Calculated properties

r2SCAN run on (100) YIrO5 surface (space group C2/c, monoclinic), O termination above O and YIrO finished: out-of-plane displacement of outer oxygen atoms (positive away from the slab centre) = -0.01 Å
r2SCAN run on KEuPdO3 (space group C2/m), (100) surface, ending in O over EuO finished: out-of-plane displacement of outer oxygen atoms (positive away from the slab centre) = -0.05 Å
r2SCAN run on (001) Zr5Mo surface (space group C2/m, monoclinic), a half layer of Zr termination above Zr and Zr finished: out-of-plane displacement of outer zirconium atoms (positive away from the slab centre) = -0.26 Å
r2SCAN run on (001) Cd2GeAs4 surface (space group Pnma, orthorhombic), 2 As termination above 2 Cd finished: out-of-plane displacement of outer arsenic atoms (positive away from the slab centre) = 0.22 Å
r2SCAN run on (001) Fe3B4 surface (space group Immm, orthorhombic), Fe termination above B finished: out-of-plane displacement of outer iron atoms (positive away from the slab centre) = -0.05 Å
r2SCAN+rVV10 run on (0001) Na3InCl6 surface (space group P-31c, trigonal), Na termination above 3 Cl finished: out-of-plane displacement of outer sodium atoms (positive away from the slab centre) = -1.88 Å
r2SCAN run on (103) Hf2Pd surface (space group I4/mmm, tetragonal), Hf2Pd termination above Hf2Pd finished: out-of-plane displacement of outer hafnium atoms (positive away from the slab centre) = -0.01 Å, out-of-plane displacement of outer palladium atoms (positive away from the slab centre) = -0.22 Å
r2SCAN run on Na2Ti2Sb2O (space group I4/mmm), (001) surface, ending in Na over Sb finished: out-of-plane displacement of outer sodium atoms (positive away from the slab centre) = -0.09 Å
r2SCAN+rVV10 run on (01-1) Nd(NH2SO3)3·2H2O surface (space group P-1, triclinic), O (out of HO) termination above H, H (out of HO) and HSO finished: out-of-plane displacement of outer oxygen atoms (positive away from the slab centre) = 0.01 Å
r2SCAN run on GdFe4B (space group P6/mmm), (10-11) surface, ending in half a plane of Gd over Fe finished: out-of-plane displacement of outer gadolinium atoms (positive away from the slab centre) = -0.01 Å
r2SCAN run on (100) Ti6CN2 surface (space group P42/mnm, tetragonal), 3 Ti termination above CN2 finished: out-of-plane displacement of outer titanium atoms (positive away from the slab centre) = -0.26 Å
r2SCAN run on (010) δ-Y2Si2O7 surface (space group Pnma, orthorhombic), Y termination above 2 O finished: out-of-plane displacement of outer yttrium atoms (positive away from the slab centre) = -0.49 Å
r2SCAN run on (01-1) Rb4CuSi2O7 surface (space group P-1, triclinic), O termination above Rb finished: out-of-plane displacement of outer oxygen atoms (positive away from the slab centre) = -0.05 Å
r2SCAN run on (110) PuSn3 surface (space group Pm-3m, cubic), a half layer of PuSn termination above 2 Sn finished: out-of-plane displacement of outer plutonium atoms (positive away from the slab centre) = -0.23 Å, out-of-plane displacement of outer tin atoms (positive away from the slab centre) = -0.15 Å
r2SCAN run on (100) TlZnPO4 surface (space group P21, monoclinic), Tl termination above O finished: out-of-plane displacement of outer thallium atoms (positive away from the slab centre) = -0.23 Å
r2SCAN run on (110) LaZn2Al surface (space group Cmcm, orthorhombic), La termination above Al finished: out-of-plane displacement of outer lanthanum atoms (positive away from the slab centre) = -0.09 Å